Relaxed structures from a DFT study of these cases:
- C on O's site with added H near the interface of amorphous Al2O3 on bixbyite In2O3(001)
- C on O's site near the interface of amorphous Al2O3 on bixbyite In2O3(001)

They can include metastable forms and reference structures, such as a clean host or a free molecule. Learned potentials proposed many of the starting structures, and made any amorphous part.

A periodic cell (Al44CIn48O137, charge +4), relaxed in r2SCAN:
230
Lattice="10.1571 0 0 0 10.1571 0 0 0 26.5713" pbc="T T T"
O 6.574 4.024 0.126
O 1.999 4.57 0.236
O 3.886 9.445 0.322
In 2.679 7.739 0.836
In 0.083 5.019 0.878
In 0.212 9.793 0.992
In 7.907 2.691 1.078
In 5.271 5.388 1.118
In 7.566 7.741 1.051
In 5.295 0.57 1.194
In 2.733 2.811 1.157
O 9.326 1.216 2.052
O 1.158 6.395 2.111
O 6.31 9.102 2.086
O 4.216 4.047 2.31
O 3.975 6.785 2.267
O 8.829 4.147 2.425
O 6.752 6.317 2.438
O 9.047 8.632 2.422
O 1.712 9.12 2.363
O 3.693 1.328 2.533
O 6.524 1.738 2.613
O 1.502 3.546 2.731
In 7.828 0.106 3.232
In 2.636 5.252 3.213
In 9.994 2.663 3.546
In 5.5 7.766 3.527
In 0.463 7.747 3.55
In 4.942 2.642 3.727
In 2.653 0.117 3.871
In 7.849 5.263 3.904
O 6.487 3.729 4.736
O 4.019 8.722 4.706
O 8.745 1.262 4.801
O 1.296 1.634 4.772
O 9.124 6.81 4.776
O 6.791 9.228 4.816
O 1.765 6.296 4.864
O 3.691 4.106 5.099
O 6.357 6.524 5.128
O 1.236 9.08 5.148
O 9.273 4.022 5.231
O 4.066 1.338 5.297
In 5.33 5.017 6.044
In 0.096 0.443 6.106
In 2.55 2.655 6.056
In 7.81 2.695 6.067
In 2.676 7.782 6.082
In 7.761 7.819 6.117
In 5.229 9.953 6.127
In 0.149 5.598 6.156
O 6.382 1.38 7.09
O 4.139 6.33 7.208
O 9.16 9.136 7.157
O 1.37 4.085 7.337
O 1.712 1.286 7.545
O 6.775 4.228 7.458
O 8.724 6.384 7.532
O 3.612 9.128 7.51
O 9.061 1.742 7.604
O 1.274 6.926 7.564
O 6.385 8.754 7.588
In 7.728 0.137 8.364
In 2.592 5.524 8.363
In 5.909 2.751 8.643
In 0.436 2.612 8.697
In 9.871 7.822 8.744
In 4.867 7.825 8.754
In 2.519 0.004 9.011
In 7.771 5.337 9.073
C 3.822 2.871 9.276
O 2.872 3.668 9.525
O 6.743 1.281 9.92
O 9.342 3.756 9.924
O 6.343 6.825 9.867
O 1.258 8.724 9.904
O 8.665 9.23 9.937
O 3.843 1.791 9.986
O 3.527 6.452 9.967
O 1.224 1.384 10.333
O 6.509 4.085 10.284
O 9.131 6.487 10.341
O 4.035 9.278 10.284
In 7.817 2.693 11.31
In 5.233 5.571 11.321
In 7.668 7.808 11.339
In 0.061 9.983 11.341
In 5.221 0.492 11.404
In 2.673 7.888 11.367
In 10.058 5.028 11.532
In 2.501 2.492 11.687
O 4.053 3.985 12.129
O 6.254 9.109 12.276
O 9.164 1.384 12.382
O 1.201 6.472 12.352
O 6.393 1.824 12.605
O 6.773 6.34 12.632
O 1.216 3.735 12.691
O 8.625 4.101 12.727
O 4.021 6.872 12.667
O 9.067 8.763 12.664
O 1.666 9.252 12.656
O 3.652 1.238 12.882
In 2.707 5.317 13.412
In 7.647 0.129 13.497
In 4.94 2.761 13.91
In 0.38 7.759 13.884
In 9.905 2.74 14.03
In 5.469 7.719 14.021
In 7.804 5.332 14.268
In 2.515 0.059 14.385
O 3.722 4.199 14.791
O 8.888 6.998 14.905
O 6.958 8.937 14.9
O 4.135 9.041 15.026
O 1.051 1.49 15.096
O 6.683 3.567 15.119
O 5.804 1.219 15.152
O 8.657 1.155 15.2
O 2.12 6.351 15.232
O 6.003 6.089 15.289
O 9.327 4.215 15.385
O 1.04 9.008 15.414
Al 7.219 1.998 15.826
Al 8.006 8.109 15.991
Al 4.764 0.161 16.094
Al 10.12 0.216 16.142
O 3.321 1.185 16.261
Al 3.079 4.919 16.314
O 1.593 3.917 16.448
Al 6.034 4.715 16.358
Al 1.908 2.143 16.797
Al 0.038 4.779 16.815
Al 1.732 7.26 16.753
O 9.117 9.1 16.95
O 4.603 4.052 17.132
O 0.154 6.513 17.246
O 7.051 7.587 17.348
O 7.501 4.857 17.409
O 5.645 9.947 17.526
O 0.609 1.125 17.561
O 7.297 2.089 17.56
O 3.001 6.181 17.611
O 1.453 8.558 17.969
O 9.787 3.959 18.415
Al 7.515 6.299 18.424
Al 9.852 8.151 18.375
O 2.416 2.829 18.522
Al 8.027 3.441 18.496
Al 5.881 8.379 18.512
Al 4.144 3.221 18.628
Al 6.505 0.849 18.724
O 4.175 8.173 18.921
Al 0.734 0.734 19.315
Al 3.735 6.396 19.336
O 6.003 6.523 19.265
Al 2.587 8.77 19.295
O 4.982 1.805 19.365
O 8.814 6.977 19.444
Al 1.106 3.599 19.516
O 6.834 9.422 19.576
O 9.746 9.534 19.632
O 6.887 3.938 19.713
O 4.212 4.593 19.707
O 2.433 0.292 19.767
O 7.702 1.486 19.993
O 2.164 7.266 20.105
O 0.285 2.193 20.242
Al 5.907 5.305 20.616
O 1.839 4.74 20.652
Al 8.224 9.883 20.663
Al 3.94 1.019 20.778
Al 6.515 2.584 20.929
O 4.364 6.352 21.194
Al 8.511 6.838 21.256
O 3.104 2.447 21.533
Al 3.643 4.239 21.521
Al 1.546 6.333 21.454
O 5.567 1.222 21.722
Al 9.352 2.307 21.692
O 7.262 5.732 21.706
O 5.452 3.942 21.79
O 7.865 8.423 21.79
O 3.738 9.494 21.76
O 9.151 0.564 22.038
O 10.004 6.175 21.969
O 7.813 3.007 22.079
Al 4.005 7.738 22.209
O 0.255 3.406 22.629
O 2.364 7.309 22.746
O 1.483 0.952 22.955
Al 1.941 2.814 22.954
Al 6.92 4.246 23.067
O 2.851 4.473 23.117
Al 2.93 10.147 23.183
Al 6.926 8.325 23.332
Al 0.004 0.052 23.389
Al 9.954 4.991 23.382
Al 5.716 1.19 23.469
O 5.21 7.766 23.515
O 0.119 8.539 23.91
O 6.883 10.034 23.981
O 4.092 0.923 24.115
O 8.419 4.698 24.128
O 6.176 2.73 24.151
O 6.086 5.381 24.156
O 7.939 7.383 24.397
O 0.883 5.844 24.527
Al 1.748 7.645 24.457
O 2.511 9.293 24.617
O 1.756 3.011 24.736
O 9.501 1.016 24.787
Al 4.864 6.419 24.876
Al 2.449 4.794 25.038
Al 7.483 5.801 25.215
O 3.151 6.791 25.344
Al 9.445 7.769 25.341
Al 7.92 0.349 25.355
Al 0.484 2.178 25.59
Al 5.351 3.252 25.603
O 4.234 4.632 25.632
Al 3.224 0.434 25.721
O 6.055 6.777 26.263
O 0.871 8.036 26.293
O 8.61 9.135 26.278
O 4.253 1.989 26.433
O 6.956 1.175 26.511
O 9.625 3.199 26.542
O 8.796 6.338 26.483
O 1.6 1.095 26.564

A periodic cell (Al44CIn48O137, charge +4), relaxed in r2SCAN:
230
Lattice="10.1571 0 0 0 10.1571 0 0 0 26.5713" pbc="T T T"
O 1.602 1.082 0.007
O 6.589 4.031 0.109
O 1.992 4.51 0.269
O 3.89 9.441 0.314
In 0.069 5.052 0.801
In 2.69 7.747 0.831
In 7.556 7.741 1.049
In 0.221 9.778 1.001
In 7.923 2.697 1.062
In 5.281 5.392 1.102
In 5.302 0.567 1.177
In 2.738 2.768 1.194
O 9.352 1.214 2.054
O 1.162 6.361 2.096
O 6.3 9.098 2.088
O 4.24 4.028 2.253
O 3.985 6.793 2.268
O 8.88 4.154 2.407
O 6.755 6.316 2.441
O 9.053 8.623 2.422
O 1.721 9.107 2.389
O 3.718 1.295 2.545
O 6.551 1.745 2.578
O 1.646 3.431 2.935
In 7.818 0.097 3.203
In 2.668 5.261 3.189
In 10.006 2.661 3.546
In 0.469 7.709 3.548
In 5.495 7.769 3.545
In 5 2.663 3.688
In 2.683 0.093 3.909
In 7.862 5.254 3.891
O 6.528 3.734 4.749
O 8.709 1.283 4.753
O 9.111 6.804 4.778
O 4.021 8.713 4.771
O 6.797 9.234 4.817
O 1.286 1.554 4.918
O 1.758 6.292 4.85
O 3.784 4.219 4.964
O 6.335 6.528 5.131
O 9.299 4.017 5.213
O 1.232 9.031 5.172
O 4.106 1.394 5.264
In 2.566 2.84 5.836
In 10.108 0.324 5.99
In 7.868 2.722 6.099
In 5.349 5.026 6.086
In 2.676 7.715 6.142
In 7.721 7.787 6.138
In 5.242 10 6.135
In 0.151 5.601 6.163
O 6.52 1.379 7.105
O 1.405 4.035 7.211
O 9.113 9.086 7.17
O 4.075 6.253 7.277
O 6.794 4.216 7.461
O 8.697 6.355 7.526
O 3.516 9.158 7.543
O 9.348 1.669 7.551
O 1.271 6.852 7.61
O 6.323 8.774 7.585
O 2.884 1.88 7.869
In 7.746 0.127 8.405
In 2.513 5.422 8.547
C 3.801 2.288 8.649
In 5.927 2.773 8.686
In 0.431 2.81 8.79
In 4.845 7.8 8.769
In 9.859 7.76 8.768
In 7.736 5.333 9.113
In 2.512 10.071 9.147
O 3.81 1.772 9.834
O 6.721 1.264 9.93
O 9.037 3.689 9.851
O 6.373 6.856 9.864
O 1.24 8.637 9.947
O 8.678 9.205 9.936
O 1.665 4.132 10.007
O 3.587 6.465 10.001
O 1.202 1.311 10.177
O 6.37 4.098 10.287
O 9.154 6.443 10.347
O 4.053 9.232 10.334
In 7.765 2.734 11.341
In 5.215 5.609 11.337
In 0.052 9.99 11.345
In 5.196 0.493 11.434
In 0.057 4.928 11.393
In 2.663 7.842 11.427
In 7.694 7.785 11.36
In 2.518 2.681 11.488
O 4.052 4.028 12.128
O 6.27 9.116 12.275
O 9.156 1.392 12.358
O 1.198 6.458 12.379
O 6.376 1.83 12.616
O 6.769 6.342 12.632
O 1.657 9.265 12.642
O 8.694 4.135 12.674
O 4.016 6.867 12.72
O 9.071 8.765 12.671
O 3.589 1.312 12.752
O 1.253 3.686 12.786
In 2.681 5.299 13.445
In 7.654 0.133 13.493
In 4.901 2.768 13.885
In 0.379 7.75 13.889
In 9.917 2.749 14.014
In 5.472 7.731 14.028
In 7.834 5.327 14.231
In 2.499 0.109 14.335
O 3.765 4.234 14.81
O 8.886 6.999 14.909
O 6.953 8.954 14.908
O 4.126 9.092 14.974
O 5.79 1.245 15.138
O 1.037 1.489 15.11
O 6.685 3.582 15.088
O 8.65 1.16 15.188
O 6.038 6.117 15.288
O 2.124 6.349 15.256
O 9.322 4.207 15.389
O 1.05 9.015 15.403
Al 7.215 2.016 15.804
Al 7.996 8.106 15.986
Al 4.751 0.185 16.072
Al 10.122 0.215 16.135
O 3.318 1.216 16.243
Al 6.033 4.723 16.326
Al 3.087 4.93 16.327
O 1.599 3.926 16.45
Al 1.897 2.147 16.789
Al 0.038 4.783 16.808
Al 1.733 7.265 16.762
O 9.116 9.096 16.943
O 4.616 4.067 17.143
O 0.155 6.516 17.255
O 7.491 4.865 17.401
O 7.042 7.602 17.354
O 7.292 2.097 17.546
O 5.629 9.962 17.511
O 0.605 1.123 17.563
O 3.012 6.194 17.624
O 1.446 8.559 17.978
O 9.784 3.96 18.41
Al 7.488 6.302 18.419
Al 9.841 8.146 18.366
O 2.414 2.829 18.523
Al 8.02 3.455 18.475
Al 5.868 8.402 18.492
Al 4.143 3.224 18.623
Al 6.503 0.858 18.708
O 4.174 8.193 18.929
Al 0.727 0.73 19.312
Al 3.772 6.404 19.331
O 5.965 6.509 19.251
Al 2.58 8.768 19.302
O 4.983 1.809 19.366
O 8.793 6.971 19.442
Al 1.1 3.596 19.509
O 6.824 9.428 19.563
O 9.739 9.528 19.631
O 6.887 3.935 19.71
O 4.204 4.586 19.717
O 2.426 0.291 19.773
O 7.699 1.48 19.989
O 2.178 7.264 20.119
O 0.282 2.19 20.244
Al 5.901 5.292 20.612
O 1.825 4.727 20.665
Al 8.214 9.881 20.651
Al 3.935 1.015 20.771
Al 6.51 2.575 20.919
O 4.369 6.343 21.203
Al 8.505 6.833 21.253
O 3.102 2.438 21.538
Al 3.636 4.232 21.521
Al 1.541 6.324 21.451
O 5.562 1.213 21.718
Al 9.344 2.301 21.686
O 7.255 5.727 21.703
O 5.449 3.932 21.79
O 7.853 8.419 21.783
O 3.731 9.483 21.761
O 9.143 0.557 22.037
O 9.999 6.173 21.978
O 7.806 3.001 22.078
Al 3.993 7.73 22.204
O 0.246 3.391 22.643
O 2.359 7.288 22.759
Al 1.938 2.802 22.949
O 1.48 0.939 22.953
Al 6.91 4.243 23.058
O 2.849 4.459 23.126
Al 2.927 10.137 23.182
Al 6.912 8.327 23.321
Al 0.001 0.042 23.379
Al 9.95 4.98 23.383
Al 5.711 1.189 23.462
O 5.196 7.767 23.518
O 0.118 8.529 23.911
O 6.877 10.032 23.979
O 4.09 0.912 24.114
O 8.409 4.702 24.123
O 6.072 5.379 24.149
O 6.17 2.726 24.151
O 7.926 7.389 24.391
Al 1.746 7.633 24.463
O 0.88 5.81 24.556
O 2.504 9.287 24.621
O 1.771 2.983 24.739
O 9.507 1.002 24.787
Al 4.851 6.422 24.869
Al 2.449 4.755 25.048
Al 7.468 5.804 25.198
Al 7.919 0.347 25.346
Al 9.429 7.782 25.335
O 3.143 6.789 25.368
Al 0.492 2.159 25.588
Al 5.35 3.251 25.602
O 4.229 4.629 25.637
Al 3.226 0.431 25.714
O 6.049 6.783 26.256
O 0.859 8.026 26.305
O 8.601 9.136 26.283
O 4.255 1.981 26.431
O 6.966 1.177 26.506
O 9.632 3.197 26.523
O 8.779 6.347 26.468

A periodic cell (Al44CIn48O137, charge +3, net moment 1 μB), relaxed in r2SCAN:
230
Lattice="10.1571 0 0 0 10.1571 0 0 0 26.5713" pbc="T T T"
O 6.584 4.034 0.102
O 1.983 4.524 0.234
O 3.885 9.438 0.306
In 2.678 7.739 0.844
In 0.074 5.025 0.854
In 0.215 9.789 1.004
In 7.914 2.693 1.071
In 5.282 5.394 1.117
In 7.564 7.738 1.054
In 5.291 0.566 1.181
In 2.732 2.787 1.174
O 9.34 1.219 2.058
O 1.173 6.377 2.091
O 6.301 9.098 2.077
O 4.226 4.031 2.258
O 3.983 6.786 2.265
O 8.851 4.154 2.406
O 6.755 6.318 2.435
O 9.051 8.629 2.413
O 1.718 9.119 2.373
O 3.695 1.312 2.526
O 6.53 1.742 2.572
O 1.56 3.486 2.817
In 7.809 0.102 3.214
In 2.659 5.25 3.22
In 0.467 7.72 3.546
In 5.493 7.773 3.547
In 9.996 2.674 3.572
In 4.974 2.657 3.699
In 2.669 0.118 3.903
In 7.849 5.255 3.903
O 6.506 3.723 4.74
O 4.012 8.727 4.734
O 8.695 1.291 4.761
O 1.748 6.311 4.845
O 9.107 6.816 4.768
O 6.784 9.232 4.812
O 1.29 1.611 4.923
O 3.74 4.186 4.992
O 6.341 6.517 5.121
O 1.226 9.065 5.143
O 9.261 4.027 5.208
O 4.095 1.373 5.252
In 10.114 0.351 5.995
In 2.61 2.777 5.983
In 7.834 2.724 6.125
In 5.35 5.01 6.076
In 2.672 7.757 6.116
In 7.719 7.795 6.139
In 0.135 5.609 6.159
In 5.227 9.992 6.152
O 6.451 1.389 7.113
O 1.335 4.087 7.23
O 4.116 6.309 7.222
O 9.116 9.099 7.159
O 6.773 4.188 7.481
O 8.706 6.368 7.528
O 3.557 9.151 7.521
O 9.299 1.68 7.555
O 1.282 6.889 7.588
O 6.348 8.769 7.591
O 2.787 1.889 7.971
In 7.737 0.154 8.385
In 2.589 5.455 8.415
In 0.522 2.712 8.735
In 5.738 2.766 8.68
In 4.856 7.797 8.76
In 9.88 7.797 8.755
C 3.536 2.603 8.938
In 7.765 5.309 9.084
In 2.591 10.134 9.124
O 2.724 3.588 9.518
O 6.735 1.304 9.905
O 9.302 3.757 9.911
O 6.358 6.818 9.859
O 1.268 8.692 9.925
O 8.667 9.222 9.931
O 3.819 1.672 9.972
O 3.543 6.416 9.994
O 1.177 1.337 10.26
O 6.464 4.076 10.284
O 9.13 6.482 10.348
O 4.081 9.175 10.334
In 7.802 2.695 11.292
In 5.23 5.569 11.315
In 7.662 7.808 11.329
In 0.057 9.985 11.329
In 5.216 0.504 11.379
In 2.671 7.846 11.39
In 10.076 5.015 11.515
In 2.58 2.549 11.566
O 4.09 3.998 12.17
O 6.257 9.121 12.275
O 9.161 1.386 12.378
O 1.197 6.456 12.386
O 6.399 1.82 12.608
O 6.774 6.347 12.634
O 1.244 3.704 12.653
O 8.635 4.1 12.718
O 4.02 6.856 12.698
O 9.061 8.768 12.662
O 1.657 9.241 12.661
O 3.638 1.256 12.861
In 2.711 5.291 13.422
In 7.644 0.137 13.483
In 4.936 2.76 13.892
In 0.37 7.772 13.872
In 9.925 2.734 13.996
In 5.474 7.728 14.006
In 7.814 5.332 14.251
In 2.522 0.072 14.353
O 3.736 4.196 14.816
O 8.892 6.999 14.913
O 6.956 8.95 14.902
O 4.134 9.052 15.022
O 1.053 1.48 15.1
O 6.693 3.573 15.115
O 5.803 1.233 15.159
O 8.664 1.152 15.201
O 6.019 6.106 15.292
O 2.136 6.33 15.251
O 9.345 4.21 15.373
O 1.065 8.986 15.431
Al 7.228 2.003 15.816
Al 8 8.113 15.983
Al 4.762 0.169 16.086
Al 10.127 0.213 16.134
O 3.324 1.19 16.273
Al 6.029 4.719 16.337
Al 3.079 4.938 16.317
O 1.601 3.919 16.463
Al 1.732 7.289 16.732
Al 1.908 2.141 16.788
Al 0.048 4.787 16.8
O 9.12 9.098 16.945
O 4.611 4.068 17.146
O 0.161 6.521 17.249
O 7.496 4.865 17.401
O 7.049 7.6 17.35
O 5.64 9.954 17.526
O 0.608 1.123 17.56
O 7.306 2.09 17.557
O 3.006 6.2 17.619
O 1.45 8.562 17.982
O 9.785 3.966 18.407
Al 7.503 6.304 18.415
Al 9.851 8.143 18.364
O 2.417 2.82 18.528
Al 8.025 3.458 18.474
Al 5.875 8.39 18.502
Al 4.143 3.22 18.621
Al 6.511 0.851 18.717
O 4.177 8.184 18.936
Al 0.732 0.727 19.307
Al 3.747 6.399 19.328
O 5.988 6.514 19.255
Al 2.584 8.766 19.303
O 4.988 1.808 19.367
O 8.805 6.972 19.441
Al 1.101 3.595 19.502
O 6.831 9.419 19.572
O 9.742 9.527 19.631
O 6.889 3.93 19.708
O 4.207 4.587 19.709
O 2.43 0.29 19.772
O 7.701 1.473 20
O 2.17 7.263 20.117
O 0.279 2.188 20.234
O 1.829 4.731 20.648
Al 5.904 5.294 20.606
Al 8.22 9.875 20.657
Al 3.937 1.014 20.77
Al 6.508 2.574 20.92
O 4.366 6.344 21.195
Al 8.508 6.831 21.25
O 3.102 2.441 21.529
Al 3.638 4.233 21.513
Al 1.545 6.321 21.455
O 5.561 1.214 21.719
Al 9.339 2.298 21.677
O 7.259 5.723 21.697
O 5.449 3.934 21.784
O 7.859 8.415 21.787
O 3.734 9.483 21.755
O 9.146 0.555 22.035
O 10 6.168 21.969
O 7.804 2.998 22.076
Al 3.997 7.729 22.205
O 0.243 3.395 22.622
O 2.36 7.297 22.752
O 1.48 0.941 22.94
Al 1.932 2.805 22.938
Al 6.912 4.24 23.06
O 2.839 4.467 23.105
Al 2.926 10.138 23.176
Al 6.918 8.32 23.328
Al 0.003 0.043 23.382
Al 9.948 4.98 23.378
Al 5.712 1.186 23.465
O 5.201 7.764 23.513
O 0.113 8.53 23.904
O 6.88 10.03 23.975
O 4.089 0.911 24.107
O 6.167 2.728 24.144
O 8.411 4.694 24.121
O 6.079 5.382 24.142
O 7.932 7.379 24.391
O 0.88 5.822 24.529
Al 1.744 7.637 24.464
O 2.501 9.29 24.611
O 1.757 2.991 24.72
O 9.503 1.008 24.778
Al 4.852 6.409 24.873
Al 2.442 4.771 25.036
Al 7.471 5.794 25.21
Al 7.92 0.347 25.347
Al 9.434 7.772 25.338
O 3.144 6.787 25.352
Al 0.486 2.168 25.585
Al 5.347 3.249 25.6
O 4.227 4.626 25.614
Al 3.22 0.43 25.713
O 6.05 6.775 26.252
O 0.865 8.029 26.288
O 8.603 9.134 26.274
O 4.25 1.982 26.42
O 6.956 1.181 26.495
O 9.62 3.196 26.52
O 8.788 6.338 26.472
O 1.598 1.086 26.559

A periodic cell (Al44CIn48O137, charge +2), relaxed in r2SCAN:
230
Lattice="10.1571 0 0 0 10.1571 0 0 0 26.5713" pbc="T T T"
O 6.593 4.002 0.113
O 1.987 4.512 0.226
O 3.905 9.412 0.308
In 0.086 4.977 0.913
In 2.681 7.721 0.857
In 0.225 9.771 1.02
In 7.919 2.661 1.103
In 5.303 5.37 1.124
In 7.593 7.714 1.079
In 5.308 0.531 1.212
In 2.739 2.765 1.175
O 9.346 1.192 2.079
O 1.182 6.373 2.096
O 6.336 9.073 2.093
O 4.241 3.99 2.231
O 4 6.751 2.252
O 8.842 4.109 2.439
O 9.073 8.604 2.427
O 1.734 9.1 2.361
O 3.705 1.29 2.532
O 6.775 6.282 2.451
O 6.556 1.7 2.613
O 1.514 3.502 2.76
In 2.673 5.224 3.206
In 7.865 0.077 3.293
In 10.013 2.614 3.618
In 0.481 7.707 3.579
In 5.52 7.736 3.553
In 4.985 2.633 3.71
In 2.681 0.081 3.918
In 7.846 5.21 3.946
O 4.025 8.676 4.692
O 6.516 3.67 4.785
O 1.744 6.25 4.844
O 9.113 6.776 4.776
O 6.786 9.189 4.815
O 8.819 1.195 4.869
O 1.346 1.605 4.876
O 3.767 4.184 4.911
O 6.342 6.473 5.148
O 1.262 9.023 5.136
O 9.27 3.992 5.221
O 4.091 1.34 5.266
In 2.62 2.813 5.941
In 7.872 2.655 6.149
In 5.33 4.967 6.116
In 2.698 7.678 6.102
In 7.74 7.771 6.149
In 5.239 9.95 6.146
In 0.141 5.566 6.183
In 0.208 0.37 6.273
O 6.445 1.349 7.132
O 1.351 4.008 7.218
O 9.106 9.072 7.165
O 4.062 6.218 7.255
O 3.634 9.078 7.429
O 6.771 4.168 7.499
O 8.704 6.324 7.531
O 1.272 6.853 7.591
O 6.374 8.737 7.592
O 9.219 1.736 7.664
O 3.904 3.021 7.769
In 7.747 0.123 8.389
In 2.511 5.421 8.532
C 3.212 2.416 8.705
In 5.897 2.716 8.74
In 2.214 10.14 8.708
In 0.493 2.768 8.846
In 9.856 7.772 8.759
In 4.825 7.853 8.758
In 7.732 5.31 9.109
O 3.941 2.199 9.758
O 9.062 3.696 9.891
O 6.351 6.868 9.855
O 1.208 8.676 9.94
O 8.664 9.226 9.949
O 6.716 1.23 9.963
O 1.64 4.238 10.05
O 3.585 6.514 9.979
O 3.914 9.408 10.177
O 6.37 4.106 10.306
O 9.118 6.464 10.347
O 1.205 1.387 10.364
In 7.765 2.745 11.337
In 5.197 5.643 11.302
In 7.672 7.816 11.326
In 2.66 7.951 11.337
In 0.054 10.021 11.332
In 5.126 0.501 11.367
In 0.052 4.962 11.384
In 2.509 2.702 11.492
O 4.047 4.072 12.141
O 6.21 9.134 12.249
O 9.122 1.408 12.396
O 1.19 6.503 12.361
O 6.339 1.838 12.591
O 6.75 6.376 12.629
O 8.69 4.156 12.688
O 3.99 6.942 12.676
O 9.038 8.801 12.666
O 1.633 9.276 12.675
O 3.585 1.338 12.785
O 1.263 3.728 12.826
In 2.684 5.351 13.409
In 7.612 0.164 13.457
In 0.364 7.79 13.841
In 4.894 2.803 13.852
In 9.916 2.77 13.999
In 5.46 7.76 13.984
In 7.833 5.357 14.212
In 2.504 0.12 14.323
O 3.796 4.303 14.802
O 8.889 7.025 14.906
O 6.935 8.985 14.89
O 4.119 9.105 14.994
O 5.781 1.282 15.143
O 1.031 1.483 15.112
O 6.684 3.607 15.077
O 8.644 1.167 15.2
O 6.047 6.163 15.285
O 2.118 6.353 15.252
O 9.314 4.219 15.401
O 1.068 8.982 15.439
Al 7.216 2.041 15.793
Al 7.977 8.13 15.962
Al 4.749 0.212 16.065
Al 10.113 0.225 16.125
O 3.315 1.235 16.263
Al 6.004 4.749 16.29
Al 3.073 4.981 16.302
O 1.605 3.943 16.451
Al 1.714 7.347 16.702
Al 1.888 2.16 16.779
Al 0.051 4.816 16.791
O 9.103 9.109 16.934
O 4.605 4.093 17.14
O 0.159 6.548 17.249
O 7.028 7.636 17.345
O 7.461 4.893 17.386
O 7.293 2.118 17.544
O 5.625 9.99 17.509
O 0.594 1.136 17.559
O 3.011 6.244 17.604
O 1.433 8.589 17.989
Al 9.833 8.151 18.35
Al 8.01 3.498 18.442
O 9.777 3.991 18.398
Al 7.465 6.328 18.398
O 2.405 2.834 18.522
Al 5.855 8.431 18.479
Al 4.132 3.236 18.606
Al 6.507 0.876 18.703
O 4.169 8.22 18.935
O 5.946 6.518 19.236
Al 0.72 0.73 19.299
Al 3.772 6.421 19.309
Al 2.57 8.774 19.306
O 4.981 1.826 19.366
O 8.775 6.981 19.427
Al 1.087 3.605 19.495
O 6.814 9.437 19.561
O 9.725 9.532 19.626
O 6.887 3.94 19.702
O 4.195 4.594 19.708
O 2.417 0.298 19.779
O 7.692 1.476 19.999
O 2.175 7.265 20.111
O 0.269 2.194 20.224
Al 5.895 5.298 20.602
O 1.818 4.73 20.65
Al 8.206 9.883 20.651
Al 3.933 1.018 20.768
Al 6.502 2.581 20.91
O 4.369 6.353 21.194
Al 8.501 6.836 21.238
Al 1.545 6.326 21.447
O 3.097 2.44 21.53
Al 3.629 4.233 21.506
O 5.559 1.217 21.717
Al 9.333 2.3 21.668
O 7.252 5.731 21.687
O 5.443 3.936 21.779
O 7.85 8.418 21.781
O 3.734 9.486 21.756
O 9.142 0.558 22.031
O 9.995 6.175 21.955
O 7.798 3.002 22.069
Al 4.001 7.731 22.21
O 0.239 3.395 22.612
O 2.36 7.298 22.747
O 1.478 0.936 22.942
Al 1.926 2.805 22.937
Al 6.911 4.236 23.061
O 2.837 4.463 23.102
Al 2.927 10.139 23.179
Al 6.923 8.312 23.333
Al 10.154 0.043 23.381
Al 9.951 4.983 23.369
Al 5.718 1.18 23.463
O 5.207 7.76 23.518
O 0.118 8.531 23.905
O 6.886 10.023 23.98
O 4.095 0.907 24.106
O 6.171 2.722 24.145
O 8.416 4.69 24.114
O 6.092 5.382 24.141
O 7.944 7.373 24.394
O 0.883 5.825 24.513
Al 1.751 7.63 24.465
O 2.519 9.278 24.61
O 1.747 2.989 24.715
O 9.5 1.003 24.78
Al 4.861 6.39 24.882
Al 2.446 4.768 25.038
Al 7.485 5.788 25.215
O 3.15 6.765 25.345
Al 9.449 7.758 25.345
Al 7.925 0.332 25.361
Al 0.489 2.157 25.592
Al 5.355 3.222 25.614
O 4.237 4.604 25.605
Al 3.239 0.411 25.722
O 6.066 6.753 26.258
O 0.882 8.018 26.279
O 8.617 9.12 26.283
O 4.261 1.952 26.427
O 6.956 1.165 26.506
O 9.621 3.171 26.538
O 8.806 6.318 26.48
O 1.607 1.07 26.555
